Simulation summary

W2S3Se (space group P3m1), neutral interstitial H, 24-atom cell; r2SCAN (remark: doubtful); total magnetic moment per cell: 0.310 Bohr magnetons; maximum local spin moment: 0.054 Bohr magnetons
BiAu, film, in (110) orientation,, about 10 Å thick, with Pd for the outermost Au; HISS+SOC; vacuum work function: 4.23 eV
LiNbO3-type zinc metatitanate, P on the O site, 1 in 24; HSE06; calculated maximum gap around the Fermi energy: 1.778 eV; calculated energy separation between the highest filled and lowest empty states: 1.778 eV; total magnetic moment per cell: 1 Bohr magnetons; maximum local spin moment: 0.396 Bohr magnetons [expt.: undoped ZnTiO3 (R-3): band gap = 3.1 eV]
SnMnCa2Se4 (space group P2/m), neutral interstitial O, 32-atom cell; HSE06; largest atomic shift in the host crystal: 0.577 Å
Co6Al5Ga3 (space group Pm); MACE-MPA-0 (machine-learned potential); atomic volume: 13.0 A^3/atom
ScOI, sheet; r2SCAN; IP: 6.05 eV
Ga2AlLi3S6 (space group Cm); HSE06; formation energy per atom: -1.07 eV/atom
AuLaS2 (space group Pbcm), As on the S site (5-fold site), 1 in 16; TM (remark: doubtful: it includes the strain energy of another functional's geometry); ΔE_sub: 2.61 eV
Ti3Ag3S8 (space group R-3m), neutral Xe interstitial, 28-atom cell; r2SCAN; largest atomic shift in the host crystal: 3.144 Å
AlZn4Sc5 (space group P4/mmm), (101)-oriented surface, 13.0 Å film; TASK; vacuum work function: 3.27 eV
SnGa3Ag12 (space group P4/mmm); optB86b-vdW (remark: doubtful: the k-mesh, or the interpolation on it, may be too coarse); D(E) averaged from about 0.4 eV below to about 0.4 eV above E_F: 0.350 states/eV per atom
CeLi2N2 (space group P-3m1), O on the N site, 1 in 12; PBEsol; lattice parameter a: 3.554 Å; unit-cell parameter c: 5.416 Å; average distance from the impurity site to the 7 nearest atoms: 2.290 Å; relative variation of the volume per atom: 0.117 %
Cd2MgSTe2 (space group P3m1); r2SCAN+D4; atomic volume: 30.9 A^3/atom
Au4Ti3Hf (space group Fmm2); r2SCAN; bulk modulus: 145 GPa
tetragonal scheelite bismuth orthovanadate, (101)-oriented surface, 14.0 Å film; r2SCAN+D3(BJ)-ATM; electron affinity χ: 3.60 eV
auricupride (Cu3Au), Zn on the Au site, 1 in 8; r2SCAN+SOC; ΔE_sub: 0.08 eV
Co3GaAl2In (space group C2/m); AM05; magnetic moment per atom: 0.12 μB per atom
Al2NP (space group Pmc2_1); HSE06; formation energy per atom: -0.91 eV/atom
W3V4 (space group I4/mmm), neutral vanadium-on-W antisite defect (8-fold site), 35-atom cell; PBEsol; D(E) averaged from about 0.4 eV below to about 0.4 eV above E_F: 1.042 states/eV per atom
BaBS3 (space group P1), neutral S-site vacancy (site 1 of 6), 30-atom cell, from the pure elements; PET-OMat-S (machine-learned potential); formation enthalpy: 1.99 eV
Ti2ZnN (space group P63/mmc), Au substituting for Ti, 1 in 16; r2SCAN+SOC; ΔE_sub: 2.52 eV
LaY2Ga6 (space group R-3m); r2SCAN; formation energy per atom: -0.79 eV/atom
Ga3NAsSb (space group Cm); PBEsol; D(E) averaged from about 0.2 eV below to about 0.2 eV above E_F: 0.121 states/eV per atom; isotropic shear modulus μ (Hill approximation): 41.76 GPa; polycrystalline Young's modulus (Hill): 106.4 GPa; ν_VRH: 0.274; longitudinal acoustic velocity (polycrystalline average): 4.781 km/s; S-wave velocity of the polycrystalline material: 2.666 km/s
Au12AgZn3 (space group P4/mmm), neutral Au vacancy (site 2 of 5), 32-atom cell, from the pure elements; HSE06 (remark: doubtful: it includes the strain energy of another functional's geometry); formation enthalpy: 0.53 eV
BaSi2 (barium disilicide) (space group C2/m), (010)-oriented surface, 6.3 Å film; MS1; vacuum work function: 2.54 eV
Ag2BaGeS4 (space group I222), (001)-oriented surface, 4.0 Å film; HSE06; mean nearest-neighbour (NN) spacing: 2.422 Å; film thickness (nucleus to nucleus): 2.892 Å; minimum distance between any two atoms: 2.260 Å
cubic ruthenium diselenide, neutral Se-site vacancy, 24-atom cell, Se-rich; LDA (remark: doubtful: it includes the strain energy of another functional's geometry); formation enthalpy: 4.38 eV
Cu4Au2Pt (space group I4/mmm), Al on the Pt site, 1 in 4; r2SCAN; lattice parameter a: 5.374 Å; unit-cell parameter c: 7.309 Å; average distance from the impurity site to the 12 nearest atoms: 2.626 Å; relative variation of the volume per atom: -0.700 %
TlGaS2 (space group I222); r2SCAN (remark: doubtful); average electron effective mass: 0.39 m0
Be4SbAsN6 (space group Cm); v2-sregTM; hole effective mass (harmonic mean over directions): 0.694 m0
MoGe2 (molybdenum digermanide) (space group P6_222), (0001)-oriented surface, 11.2 Å film; PBEsol; vacuum work function: 4.38 eV
AlZn2MgCa (space group I-4m2), (100)-oriented surface, 8.4 Å film; MVS; D(E) averaged from about 0.2 eV below to about 0.2 eV above E_F: 0.516 states/eV per atom